DFT results

| Formula | Space group | System | Functional | Remark | Result |
|---|---|---|---|---|---|
| CuIn2AsS2 | I-4m2 | - | r²SCAN | - | phonon mean free path at 50% cumulative lattice thermal conductivity at room temperature (BTE, r2SCAN) 112.6 nm; r2SCAN BTE 4ph share of heat-carrying phonon scattering at room temperature 18.9 % |
| Sc2BiSe | R-3m | - | r²SCAN+rVV10 | - | spin polarization of the current (negative for minority spin) 0.00 %; √⟨v_F²⟩ 4.89 10⁵ m/s; smallest principal value of the plasma frequency tensor 2.92 eV; resistivity–MFP product 18.1 10⁻¹⁶ Ω m²; ρλ along the best axis 15.4 10⁻¹⁶ Ω m²; ρ<sub>0λ</sub> along the worst transport axis 28.3 10⁻¹⁶ Ω m² |
| TaNiP2 | Pnma | - | Meep, on r²SCAN | - | extinction ratio of the wire grid at 248 nm 39.5 dB; transmission of the wire grid at 248 nm 41 % |
| monoclinic ordered SnTe<sub>0.25</sub>S<sub>0.75</sub> | Pm | - | r²SCAN | - | density 5.21 g/cm^3; energy relative to the most stable decomposition products 29 meV atom⁻¹; cohesive energy per atom 3.42 eV/atom |
| triclinic Mn<sub>3</sub>Na<sub>5</sub>O<sub>10</sub>Sb<sub>2</sub> | P1 | - | PBEsol+U, on the structure from r²SCAN+U | - | electronic contribution to the dielectric constant 4.35 |
| CuFeCr4Se8 | F-43m | - | r²SCAN | - | net magnetization 0.50 μB per atom |
| orthorhombic Co<sub>3</sub>Y<sub>2</sub> | Cmce | - | r²SCAN+rVV10, from the optical spectrum | - | free-carrier plasma energy 1.80 eV |
| Rb12Au6O | R-3 | (31-42) surface | r²SCAN+rVV10 | perhaps lowered by a distortion | surface energy per unit area 0.21 J m-2 |
| Sc2TiO5 | Cmc21 | gap: HSE06, wavelength: 589, thickness: 500 | r²SCAN with independent particles and HSE06's gap, at long wavelengths | - | static refractive index in the independent-particle approximation 2.01; zero-frequency birefringence at the independent-particle level 0.043 |
| MgCr2S4 | Fd-3m | - | r²SCAN | - | absorption length at 30.4 nm (TDDFT) 140.8 nm; absorption length at 58.4 nm (TDDFT) 13.0 nm; 30.4 nm reflectivity calculated with time-dependent DFT 0.14 %; 58.4 nm reflectivity calculated with time-dependent DFT 12.5 % |
| Ba3HfTa4O15 | Pc | (100) surface | r²SCAN | - | surface energy per unit area 1.10 J m-2 |
| orthorhombic Ge<sub>2</sub>N<sub>3</sub>Na | Cmc2<sub>1</sub> | - | r²SCAN, at 300 K with vibrations | - | r2SCAN volume at room temperature including vibrational effects 12.31 Å³/atom |
| thortveitite-type Cd2As2O7 | C2/m | - | HSE06 | - | calculated smallest direct band-gap energy E<sub>g</sub>,dir 4.18 eV; calculated band gap in the presence of spin-orbit coupling 3.69 eV |
| D022 VAl3 | I4/mmm | - | r²SCAN | - | density 3.80 g/cm^3; energy relative to the most stable decomposition products -107 meV atom⁻¹; cohesive energy per atom 4.20 eV/atom; N(E<sub>F</sub>) 0.17 per eV per atom |
| tetragonal AgCuGaInTe<sub>4</sub> | I-4 | - | r²SCAN+rVV10 | - | highest principal lattice thermal conductivity (LTC) at room temperature from an r2SCAN phonon BTE calculation 3.59 W/(m·K) |
| bromellite (beryllia) | - | - | HSEsol | - | net magnetization 0.00 μB per atom |
| cubic ZnCo<sub>2</sub>O<sub>4</sub> (zinc cobaltite) | Fd-3m | - | r²SCAN | - | enthalpy of formation -1.50 eV/atom |
| rhombohedral AsSeZr<sub>2</sub> | R3m | - | r²SCAN | - | average volume per atom 20.4 Å³/atom |
| rhombohedral ordered CaTe<sub>0.25</sub>Se<sub>0.75</sub> | R3m | - | r²SCAN+rVV10 | - | net magnetization 0.00 μB per atom |
| (21-34) rhombohedral La<sub>3</sub>O<sub>6</sub>Tb surface | R-3 | - | r²SCAN | - | surface energy per unit area 0.98 J m-2 |
| tetragonal Mo<sub>2</sub>O<sub>5</sub> (molybdenum(V) oxide) | I-4 | - | r²SCAN+U | - | average volume per atom 13.5 Å³/atom |
| (011) orthorhombic BaCuS<sub>3</sub>Sc surface | Cmcm | - | r²SCAN | - | surface energy per unit area 0.57 J m-2 |
| tetragonal BeCu<sub>2</sub>GeTe<sub>4</sub> | I-4 | - | r²SCAN+rVV10 | - | BTE-calculated LTC along the a axis at room temperature using r2SCAN 12.97 W/(m·K); κ<sub>L</sub> along b at room temperature (r2SCAN, phonon BTE) 12.97 W/(m·K); lattice thermal conductivity along the c axis at room temperature (BTE, r2SCAN) 12.02 W/(m·K); phonon mean free path at 50% cumulative lattice thermal conductivity at room temperature (BTE, r2SCAN) 177.9 nm; direction-averaged phonon thermal conductivity of the isotopically pure crystal at room temperature from the Boltzmann transport equation with r2SCAN 13.05 W/(m·K); r2SCAN BTE 4ph share of heat-carrying phonon scattering at room temperature 13.0 % |
| Nd5CoTe2 | I4/mcm | double counting: fixed, bands: r2scan, kelvin: 600 | r²SCAN+DMFT at 600 K with a fixed double counting | - | resistivity change with the assumed scattering rate scaled by 0.1 71 % |